OFR2 gives the Mn-Au compound MnAu2 in Immm, orthorhombic (in the unit cell of MnPt2) a theoretical bandgap energy of 0.00 eV.